Relaxed structures from a DFT study of P on Ga's site at the As core of the 30° Shockley partial in GaAs (F-43m)

They can include metastable forms and reference structures, such as a clean host or a free molecule. Learned potentials proposed many of the starting structures, and made any amorphous part.

The defect in the dipole's cell (As288Ga287P), relaxed in r2SCAN:
576
Lattice="21.4436 -19.6645 0.9696 20.3312 19.6645 -0.8532 0 0 16.0337" pbc="T T T"
As 12.491 9.399 -0.361
As 17.186 6.119 -0.183
Ga 26.458 6.956 -0.193
As 19.477 9.388 -0.156
As 26.419 9.41 -0.185
Ga 14.824 10.212 -0.23
Ga 28.703 10.295 -0.246
As 14.847 12.673 -0.202
As 21.918 2.856 -0.071
Ga 17.251 3.665 -0.12
Ga 24.223 3.679 -0.094
As 24.153 6.131 -0.143
Ga 19.507 6.933 -0.147
Ga 21.792 10.203 -0.145
As 21.78 12.658 -0.108
Ga 17.177 13.487 -0.124
Ga 24.086 13.474 -0.125
As 24.12 15.928 -0.057
Ga 15.2 0.375 0.039
Ga 22.034 0.404 0.042
As 17.245 15.943 -0.039
Ga 19.575 16.777 -0.009
As 12.956 -0.537 0.123
Ga 12.998 -3.027 0.25
Ga 26.867 -2.852 0.234
P 10.621 -6.439 0.446
As 31.643 -3.583 0.396
Ga 31.623 -6.066 0.495
As 10.728 -4.071 0.481
Ga 6.08 -2.904 0.743
As 8.227 -6.931 0.805
Ga 33.997 -2.802 0.864
As 6.139 -0.435 0.868
Ga 3.901 0.441 0.975
As 41.221 -0.424 1.105
Ga 38.932 0.414 1.163
As 4.222 2.881 1.204
As 34.161 -0.358 1.28
Ga 6.59 3.662 1.266
As 6.642 6.125 1.365
Ga 34.488 3.762 1.501
As 34.526 6.207 1.525
Ga 8.984 6.919 1.553
Ga 11.327 10.25 1.616
As 11.422 2.767 1.676
As 32.189 3.01 1.677
As 13.682 6.112 1.719
Ga 29.905 7.012 1.68
As 29.875 9.454 1.709
As 9.592 -0.72 1.76
Ga 13.734 3.651 1.793
As 27.62 6.145 1.8
Ga 16.01 6.935 1.806
As 15.992 9.393 1.788
Ga 18.316 10.208 1.846
Ga 25.243 10.195 1.831
As 18.43 2.851 1.908
As 25.385 2.861 1.914
Ga 20.743 3.666 1.92
Ga 27.681 3.688 1.855
As 20.671 6.117 1.867
Ga 22.982 6.931 1.862
As 22.938 9.381 1.859
As 25.124 12.64 1.915
As 18.323 12.666 1.885
Ga 20.64 13.485 1.911
As 23.225 -0.417 2.045
As 30.045 -0.401 1.957
Ga 25.525 0.408 2.009
As 20.697 15.941 1.99
Ga 23.012 16.773 1.978
As 16.277 -0.422 2.103
Ga 11.762 0.343 2.056
Ga 18.577 0.404 2.061
As 18.73 -16.787 2.205
Ga 21.041 -15.957 2.173
As 21.109 -13.502 2.242
Ga 21.115 -6.137 2.243
As 21.053 -3.684 2.18
Ga 16.419 -2.87 2.195
Ga 23.364 -2.868 2.186
Ga 16.502 -12.664 2.3
Ga 23.429 -12.685 2.254
As 16.51 -10.215 2.315
As 23.455 -10.229 2.278
Ga 18.819 -9.404 2.274
Ga 25.78 -9.417 2.325
As 18.805 -6.952 2.252
As 25.776 -6.959 2.298
Ga 14.144 -6.147 2.267
As 14.119 -3.707 2.296
As 28.056 -3.676 2.282
Ga 30.375 -2.815 2.321
Ga 11.852 -9.415 2.43
Ga 28.099 -6.134 2.374
Ga 9.519 -3.115 2.421
Ga 32.17 0.668 2.378
As 30.451 -10.267 2.48
As 11.799 -6.938 2.471
As 32.792 -6.937 2.535
As 7.19 -3.754 2.719
Ga 7.042 -6.182 2.764
Ga 35.131 -6.149 2.761
As 35.187 -3.69 2.846
Ga 7.507 0.372 2.755
Ga 37.542 -2.888 2.943
As 2.83 -0.427 2.984
Ga 0.546 0.419 3.041
As 37.787 -0.434 3.149
Ga 35.506 0.374 3.244
As 7.803 2.796 3.259
As 35.614 2.865 3.455
Ga 33.372 7.013 3.544
Ga 10.172 3.566 3.603
As 10.165 6.055 3.588
As 12.491 9.398 3.649
Ga 31.084 3.859 3.693
As 31.047 6.276 3.686
Ga 12.491 6.922 3.697
Ga 28.722 10.232 3.742
As 14.925 2.845 3.842
As 28.842 2.869 3.846
As 17.183 6.119 3.828
Ga 26.46 6.951 3.811
As 26.42 9.402 3.818
Ga 14.821 10.217 3.78
As 14.838 12.681 3.811
As 21.917 2.852 3.934
Ga 17.251 3.665 3.893
Ga 24.219 3.672 3.912
As 24.155 6.125 3.862
Ga 19.505 6.933 3.864
As 19.475 9.388 3.855
Ga 21.79 10.205 3.87
As 21.754 12.662 3.927
Ga 17.168 13.489 3.893
Ga 24.046 13.489 3.931
Ga 22.063 0.402 4.039
Ga 28.916 0.388 3.982
As 17.226 15.945 3.983
As 24.153 15.947 3.96
Ga 19.553 16.775 4.009
As 19.768 -0.42 4.056
As 26.632 -0.418 4.057
Ga 15.058 0.402 4.079
As 22.184 -16.784 4.17
Ga 17.578 -15.961 4.226
Ga 24.513 -15.954 4.182
Ga 17.618 -6.146 4.241
As 17.578 -3.694 4.199
As 24.538 -3.691 4.213
Ga 19.882 -2.872 4.172
As 12.733 -0.445 4.19
As 17.642 -13.502 4.287
As 24.587 -13.5 4.261
Ga 19.953 -12.683 4.254
Ga 26.921 -12.694 4.325
As 19.972 -10.227 4.276
As 26.957 -10.231 4.342
Ga 15.348 -9.411 4.325
Ga 22.288 -9.411 4.277
As 15.301 -6.966 4.277
As 22.277 -6.957 4.255
Ga 24.596 -6.145 4.286
Ga 12.936 -2.89 4.291
Ga 26.855 -2.863 4.25
As 13.036 -10.208 4.408
As 29.305 -6.936 4.403
As 31.66 -3.581 4.4
Ga 29.289 -9.411 4.455
Ga 10.614 -6.119 4.501
Ga 31.631 -6.065 4.5
As 10.628 -3.658 4.516
As 8.334 -6.985 4.656
Ga 6.136 -2.887 4.769
As 6.404 -0.433 4.837
Ga 34.039 -2.84 4.857
Ga 4.079 0.419 4.949
Ga 32.257 0.661 4.862
As 41.151 -0.424 5.136
Ga 38.863 0.416 5.205
As 4.246 2.874 5.202
As 34.378 -0.425 5.275
Ga 6.599 3.664 5.257
As 6.65 6.127 5.359
Ga 34.508 3.766 5.477
As 34.531 6.21 5.528
As 32.227 2.987 5.642
Ga 8.989 6.921 5.552
Ga 11.327 10.254 5.624
As 11.386 2.779 5.712
As 13.675 6.108 5.733
Ga 29.9 7.013 5.72
As 29.883 9.45 5.731
Ga 13.724 3.645 5.813
Ga 27.671 3.688 5.834
As 27.615 6.144 5.809
Ga 16.006 6.932 5.816
As 15.99 9.391 5.796
Ga 25.26 10.199 5.837
As 18.439 2.854 5.914
As 25.376 2.858 5.923
Ga 20.75 3.67 5.928
As 20.679 6.122 5.873
Ga 22.991 6.934 5.867
As 22.952 9.387 5.866
Ga 18.315 10.206 5.857
As 25.235 12.649 5.888
As 18.315 12.662 5.901
Ga 20.626 13.487 5.937
As 30.247 -0.344 5.95
Ga 18.597 0.405 6.034
Ga 25.486 0.404 6.047
As 20.701 15.943 5.994
Ga 23.015 16.784 5.978
As 16.305 -0.425 6.051
As 23.196 -0.423 6.071
As 18.715 -16.786 6.216
Ga 21.031 -15.956 6.183
As 21.106 -13.501 6.25
As 18.786 -6.952 6.25
Ga 21.102 -6.14 6.246
As 21.045 -3.687 6.191
Ga 16.413 -2.876 6.193
Ga 23.357 -2.873 6.196
Ga 16.505 -12.663 6.304
Ga 23.425 -12.679 6.263
As 16.505 -10.214 6.322
As 23.459 -10.224 6.284
Ga 18.815 -9.404 6.281
Ga 25.785 -9.41 6.333
As 25.791 -6.951 6.3
Ga 14.155 -6.168 6.298
As 14.12 -3.715 6.268
As 28.081 -3.658 6.285
Ga 30.404 -2.778 6.319
Ga 11.624 0.379 6.266
Ga 11.87 -9.443 6.431
As 11.855 -7.005 6.407
Ga 28.115 -6.12 6.378
As 30.452 -10.266 6.485
As 32.787 -6.934 6.547
Ga 9.505 -3.002 6.64
Ga 7.207 -6.214 6.696
As 7.21 -3.773 6.744
Ga 35.124 -6.145 6.782
As 35.17 -3.684 6.883
As 2.865 -0.415 6.929
Ga 37.519 -2.874 6.966
Ga 0.575 0.423 7
Ga 7.344 0.437 6.961
As 37.703 -0.413 7.206
As 9.511 -0.61 7.258
Ga 35.408 0.453 7.334
As 7.757 2.853 7.292
As 35.597 2.913 7.475
Ga 10.149 3.6 7.63
As 10.155 6.078 7.603
Ga 33.374 6.999 7.56
Ga 31.086 3.741 7.681
As 31.07 6.194 7.687
Ga 12.488 6.931 7.707
As 12.491 9.405 7.657
As 14.95 2.849 7.848
As 28.815 2.893 7.845
As 17.195 6.132 7.835
Ga 26.458 6.942 7.824
As 26.425 9.393 7.827
Ga 14.823 10.215 7.788
Ga 28.722 10.23 7.755
As 14.841 12.676 7.82
Ga 29.004 0.448 7.915
As 21.916 2.853 7.946
Ga 17.263 3.681 7.897
Ga 24.221 3.673 7.923
As 24.152 6.126 7.874
Ga 19.516 6.942 7.872
As 19.485 9.395 7.863
Ga 21.801 10.209 7.877
As 21.799 12.663 7.921
Ga 17.168 13.49 7.903
Ga 24.111 13.478 7.909
As 26.705 -0.405 8.032
As 17.241 15.946 7.981
As 24.128 15.933 7.963
Ga 19.57 16.781 8.013
As 12.972 -0.462 8.148
As 19.73 -0.416 8.074
Ga 15.218 0.411 8.061
Ga 22.031 0.401 8.058
As 22.19 -16.782 8.171
Ga 17.578 -15.957 8.24
Ga 24.519 -15.954 8.182
As 22.296 -6.955 8.245
As 17.569 -3.687 8.208
As 24.55 -3.683 8.217
Ga 19.874 -2.867 8.181
Ga 26.868 -2.854 8.249
As 17.643 -13.502 8.293
As 24.589 -13.5 8.263
Ga 19.954 -12.683 8.261
Ga 26.925 -12.7 8.328
As 19.978 -10.228 8.277
As 26.956 -10.235 8.35
Ga 15.343 -9.412 8.337
Ga 22.294 -9.41 8.283
As 15.321 -6.96 8.299
Ga 17.63 -6.14 8.255
Ga 24.611 -6.139 8.284
Ga 12.988 -2.923 8.29
As 13.033 -10.217 8.43
As 29.298 -6.938 8.414
As 31.643 -3.581 8.413
Ga 29.287 -9.414 8.463
Ga 10.73 -6.31 8.466
Ga 31.623 -6.065 8.512
As 10.757 -3.898 8.49
As 8.391 -7.002 8.661
Ga 6.091 -2.901 8.764
Ga 33.996 -2.798 8.882
As 6.136 -0.427 8.89
Ga 3.898 0.444 8.995
As 41.219 -0.421 9.125
Ga 38.93 0.416 9.181
As 4.218 2.886 9.222
As 34.159 -0.354 9.298
Ga 6.579 3.686 9.286
As 6.637 6.142 9.384
Ga 34.489 3.759 9.52
As 34.53 6.2 9.547
Ga 8.983 6.925 9.572
Ga 11.326 10.253 9.635
As 11.429 2.805 9.696
As 32.188 3.016 9.701
As 13.689 6.128 9.737
Ga 29.912 7.012 9.702
As 29.896 9.451 9.733
As 9.584 -0.623 9.783
Ga 13.745 3.672 9.811
As 27.626 6.145 9.819
Ga 16.016 6.945 9.823
As 15.996 9.401 9.805
Ga 25.274 10.207 9.844
As 18.437 2.858 9.925
As 25.387 2.863 9.931
Ga 20.75 3.674 9.938
Ga 27.683 3.689 9.873
As 20.682 6.126 9.884
Ga 22.995 6.941 9.88
As 22.963 9.394 9.875
Ga 18.321 10.214 9.864
As 18.331 12.67 9.904
As 25.275 12.658 9.89
Ga 20.65 13.488 9.931
As 30.046 -0.398 9.976
Ga 25.528 0.41 10.025
As 20.7 15.944 10.007
Ga 23.015 16.775 9.993
As 16.286 -0.417 10.118
As 23.228 -0.415 10.06
Ga 11.77 0.391 10.083
Ga 18.583 0.41 10.078
As 18.728 -16.785 10.222
Ga 21.04 -15.955 10.19
As 18.848 -6.955 10.228
Ga 21.145 -6.135 10.238
As 21.059 -3.682 10.191
Ga 16.422 -2.87 10.216
Ga 23.368 -2.866 10.199
As 21.108 -13.5 10.259
Ga 16.506 -12.672 10.311
Ga 23.428 -12.684 10.272
As 16.52 -10.225 10.32
As 23.455 -10.227 10.294
Ga 18.827 -9.407 10.283
Ga 25.78 -9.417 10.342
As 25.775 -6.958 10.313
Ga 14.178 -6.164 10.321
As 14.129 -3.709 10.301
As 28.056 -3.676 10.298
Ga 30.375 -2.813 10.339
Ga 28.098 -6.133 10.39
Ga 9.558 -3.01 10.425
Ga 32.169 0.673 10.398
As 30.45 -10.262 10.499
Ga 11.887 -9.437 10.472
As 11.882 -7 10.473
As 32.787 -6.934 10.555
Ga 7.255 -6.2 10.701
As 7.253 -3.755 10.707
Ga 35.125 -6.146 10.781
Ga 7.495 0.41 10.771
As 35.184 -3.687 10.865
Ga 37.538 -2.885 10.962
As 2.829 -0.424 11.004
Ga 0.545 0.423 11.06
As 37.786 -0.431 11.168
Ga 35.504 0.376 11.263
As 7.795 2.823 11.277
As 35.615 2.866 11.476
Ga 10.171 3.575 11.625
As 10.164 6.062 11.61
Ga 33.385 7.013 11.573
Ga 31.084 3.876 11.719
As 31.052 6.295 11.716
Ga 12.491 6.925 11.716
As 12.492 9.401 11.667
As 17.189 6.125 11.844
Ga 26.472 6.963 11.83
As 26.442 9.414 11.836
Ga 14.822 10.219 11.797
Ga 28.749 10.249 11.767
As 14.838 12.683 11.827
As 14.93 2.852 11.857
As 28.845 2.878 11.866
Ga 17.256 3.672 11.909
Ga 24.227 3.681 11.93
As 24.166 6.134 11.881
Ga 19.511 6.94 11.88
As 19.486 9.394 11.869
Ga 21.803 10.212 11.881
As 21.81 12.668 11.921
Ga 17.168 13.49 11.908
Ga 24.127 13.485 11.904
Ga 28.918 0.394 12.001
As 21.925 2.861 11.952
As 17.226 15.946 11.998
As 24.172 15.945 11.963
Ga 19.554 16.777 12.023
As 19.779 -0.41 12.072
As 26.634 -0.414 12.074
Ga 15.066 0.409 12.091
Ga 22.072 0.411 12.055
As 22.182 -16.781 12.189
Ga 17.578 -15.959 12.244
Ga 24.512 -15.952 12.202
As 15.459 -6.978 12.234
Ga 17.727 -6.138 12.229
As 17.604 -3.687 12.21
As 24.54 -3.689 12.229
Ga 19.899 -2.861 12.186
As 12.744 -0.442 12.199
As 17.642 -13.5 12.305
As 24.585 -13.498 12.281
Ga 19.953 -12.681 12.271
Ga 26.919 -12.691 12.349
As 19.974 -10.224 12.292
Ga 15.374 -9.418 12.334
Ga 22.29 -9.408 12.294
As 22.281 -6.953 12.27
Ga 24.598 -6.143 12.302
Ga 12.959 -2.887 12.297
Ga 26.855 -2.86 12.267
As 13.064 -10.218 12.445
As 26.954 -10.228 12.364
As 29.299 -6.934 12.423
As 31.658 -3.58 12.418
Ga 29.286 -9.409 12.475
Ga 10.75 -6.152 12.492
Ga 31.627 -6.064 12.519
As 10.657 -3.677 12.5
As 8.432 -6.97 12.693
Ga 6.159 -2.904 12.75
As 6.413 -0.445 12.84
Ga 34.036 -2.838 12.875
Ga 32.256 0.665 12.882
Ga 4.087 0.415 12.965
As 41.149 -0.423 13.153
Ga 38.862 0.418 13.223
As 4.249 2.87 13.22
As 34.377 -0.424 13.294
Ga 6.601 3.661 13.284
As 6.65 6.125 13.383
Ga 34.511 3.768 13.501
As 34.536 6.21 13.557
Ga 8.988 6.921 13.573
Ga 11.326 10.253 13.642
As 11.382 2.756 13.73
As 32.229 2.991 13.66
As 13.673 6.099 13.75
Ga 29.916 7.077 13.749
Ga 13.718 3.632 13.829
As 27.634 6.173 13.83
Ga 16.003 6.928 13.831
As 15.991 9.388 13.81
As 29.92 9.53 13.773
Ga 25.263 10.199 13.849
As 18.443 2.861 13.93
As 25.386 2.871 13.94
Ga 20.754 3.675 13.945
Ga 27.681 3.711 13.852
As 20.681 6.126 13.89
Ga 22.994 6.938 13.884
As 22.954 9.389 13.881
Ga 18.316 10.204 13.869
As 25.252 12.645 13.9
As 18.329 12.662 13.904
Ga 20.646 13.485 13.927
As 30.246 -0.342 13.969
As 20.707 15.941 14.002
Ga 23.023 16.779 13.982
As 16.319 -0.414 14.062
As 23.203 -0.415 14.088
Ga 18.608 0.416 14.05
Ga 25.492 0.415 14.064
As 18.715 -16.783 14.235
Ga 21.031 -15.954 14.203
Ga 14.34 -6.161 14.206
As 21.053 -3.682 14.209
Ga 16.445 -2.858 14.204
Ga 23.363 -2.866 14.214
As 21.104 -13.498 14.27
Ga 16.509 -12.659 14.325
Ga 23.423 -12.676 14.283
As 16.514 -10.21 14.345
As 23.455 -10.22 14.304
Ga 18.823 -9.4 14.301
As 18.813 -6.947 14.278
As 25.783 -6.949 14.324
Ga 21.12 -6.135 14.271
As 14.17 -3.719 14.255
As 28.079 -3.656 14.303
Ga 30.403 -2.777 14.337
Ga 11.624 0.345 14.279
Ga 25.782 -9.409 14.355
Ga 11.919 -9.329 14.433
As 12.09 -6.9 14.355
Ga 28.109 -6.119 14.398
As 30.451 -10.265 14.504
As 32.787 -6.934 14.564
Ga 9.513 -3.103 14.622
Ga 7.227 -6.218 14.728
Ga 35.124 -6.145 14.798
As 7.197 -3.783 14.751
As 35.171 -3.685 14.9
As 2.869 -0.419 14.941
Ga 37.521 -2.875 14.982
Ga 0.579 0.421 15.015
Ga 7.369 0.39 14.97
As 37.703 -0.414 15.223
As 9.53 -0.703 15.268
As 7.769 2.818 15.305
Ga 35.409 0.452 15.353
As 35.599 2.911 15.496
Ga 10.15 3.585 15.646
As 10.155 6.067 15.619
Ga 33.372 7.025 15.577
Ga 31.086 3.75 15.695
As 31.072 6.206 15.702
Ga 12.486 6.924 15.723
Ga 29.004 0.452 15.932
As 14.936 2.821 15.864
As 28.817 2.899 15.861
As 19.733 -0.413 16.091
As 26.706 -0.402 16.05
As 22.192 -16.783 16.187
Ga 24.522 -15.957 16.199
As 17.577 -3.683 16.227
As 24.549 -3.681 16.237
Ga 19.88 -2.863 16.2
Ga 17.579 -15.954 16.26
As 17.642 -13.497 16.317
As 24.59 -13.502 16.28
Ga 19.953 -12.68 16.283
Ga 26.926 -12.704 16.349
As 19.976 -10.224 16.302
Ga 22.292 -9.407 16.305
As 22.285 -6.952 16.283
As 15.342 -6.948 16.306
Ga 17.645 -6.138 16.284
Ga 24.603 -6.137 16.311
As 13.03 -10.184 16.44
As 26.956 -10.238 16.369
Ga 15.349 -9.398 16.358
As 29.297 -6.939 16.432
Ga 29.286 -9.414 16.481
